KBa6GdZr2Ti6O24 (No. 8) by DFT (r2SCAN) => E_form -3.40 eV atom⁻¹
L12 NbZn3 (No. 221) by DFT (PBEsol) => E_form -0.18 eV atom⁻¹